DFT results

We ran r2SCAN+rVV10 on BCl₁₅Th₆ (Im3̄m) and found that its thorium 6d occupation number per atom is 2.2, its band center ε_6d − EF of occupied Th states is -4.02 eV, its thorium 5f occupation number per atom is 0.5, its band center ε_5f − EF of occupied Th states is -3.66 eV, its boron 2p occupation number per atom is 2.4 and its band center ε_2p − EF of occupied B states is -1.69 eV.

When Zr₂RhPt₃Si₄ (zirconium rhodium platinum silicide) (P4̄m2) is calculated with DFT-r2SCAN, the silicon 3p occupation number per atom is 2.9 and the band center ε_3p − EF of occupied Si states is -4.66 eV.

When Fr₃LaBr₆ (francium lanthanum bromide) (P4₂/m) is calculated with r2SCAN+rVV10, the lanthanum 5d occupation number per atom is 1.7, the lanthanum 4f occupation number per atom is 0.2, the centroid of the occupied La 4f PDOS (E_VBM = 0) is -0.46 eV, the bromine 4p occupation number per atom is 5.6 and the centroid of the occupied Br 4p PDOS (E_VBM = 0) is -0.78 eV.

When Ba₃In₂OsO₉ (barium indium osmium oxide) (Immm) is calculated with DFT-r2SCAN, the osmium 5d occupation number per atom is 5.1, the band center ε_5d − EF of occupied Os states is -5.29 eV, the oxygen 2p occupation number per atom is 5.1 and the band center ε_2p − EF of occupied O states is -3.04 eV.

We ran r2SCAN+U on CsV4Se8O24Cl (I4) and found that its cesium 5p occupation number per atom is 6.0, its centroid of the occupied Cs 5p PDOS (E_VBM = 0) is -7.35 eV, its vanadium 3d occupation number per atom is 3.0, its centroid of the occupied V 3d PDOS (E_VBM = 0) is -3.17 eV, its selenium 4p occupation number per atom is 2.0 and its centroid of the occupied Se 4p PDOS (E_VBM = 0) is -5.82 eV.

When C₂₁H₁₆ClNO (P1̄) is calculated with r2SCAN+rVV10, the carbon 2p occupation number per atom is 2.8, the centroid of the occupied C 2p PDOS (E_VBM = 0) is -4.90 eV, the hydrogen 1s occupation number per atom is 0.7, the centroid of the occupied H 1s PDOS (E_VBM = 0) is -6.00 eV, the oxygen 2p occupation number per atom is 4.6 and the centroid of the occupied O 2p PDOS (E_VBM = 0) is -3.22 eV.

We ran r2SCAN+rVV10 on ordered MnSe₁.₅S₀.₅ (Pm) and found that its manganese 3d occupation number per atom is 5.3, its band center ε_3d − EF of occupied Mn states is -3.70 eV, its selenium 4p occupation number per atom is 4.5, its band center ε_4p − EF of occupied Se states is -3.25 eV, its sulfur 3p occupation number per atom is 4.6 and its band center ε_3p − EF of occupied S states is -3.51 eV.

We ran DFT-r2SCAN on Mg₂CdZn₂S₅ (magnesium cadmium zinc sulfide) (I4̄m2) and found that its cadmium 4d occupation number per atom is 10, its centroid of the occupied Cd 4d PDOS (E_VBM = 0) is -7.36 eV, its zinc 3d occupation number per atom is 10, its centroid of the occupied Zn 3d PDOS (E_VBM = 0) is -5.71 eV, its sulfur 3p occupation number per atom is 5.3 and its centroid of the occupied S 3p PDOS (E_VBM = 0) is -1.92 eV.

When intermetallic Y₂ZnGa₃ (Imm2) is calculated with DFT-r2SCAN, the yttrium 4d occupation number per atom is 2.2, the band center ε_4d − EF of occupied Y states is -2.14 eV, the zinc 3d occupation number per atom is 9.9, the band center ε_3d − EF of occupied Zn states is -7.58 eV, the gallium 4s occupation number per atom is 1.1 and the band center ε_4s − EF of occupied Ga states is -7.01 eV.

We ran DFT-r2SCAN on intermetallic ThFe₂Al₁₀ (Cmcm) and found that its aluminum 3p occupation number per atom is 2.1 and its band center ε_3p − EF of occupied Al states is -4.07 eV.

We ran DFT-r2SCAN on Cs₂Pd₄U₆S₁₇ (cesium palladium uranium sulfide) (P4/mnc) and found that its cesium 5p occupation number per atom is 6.0, its centroid of the occupied Cs 5p PDOS (E_VBM = 0) is -8.32 eV, its palladium 4d occupation number per atom is 8.8, its centroid of the occupied Pd 4d PDOS (E_VBM = 0) is -3.31 eV, its uranium 6d occupation number per atom is 2.4 and its uranium 5f occupation number per atom is 2.8.

We ran DFT-r2SCAN on Cu₂GaSe₃ (copper gallium selenide) (Imm2) and found that its copper 3d occupation number per atom is 9.7, its band center ε_3d − EF of occupied Cu states is -2.17 eV, its gallium 4s occupation number per atom is 1.1, its band center ε_4s − EF of occupied Ga states is -7.50 eV, its gallium 4p occupation number per atom is 1.7 and its selenium 4p occupation number per atom is 4.7.